Computed values

Formula; Space group; Functional; Result
Rh2BaSi9; C2/c; r2SCAN meta-GGA; "average Bader charge of Ba 1.32 e; average Bader charge of Rh -1.07 e; average Bader charge of Si 0.09 e"
TaV2Co5; I4/mmm; r2SCAN meta-GGA; "magnetization 0.96 T; P(E_F) 69 %"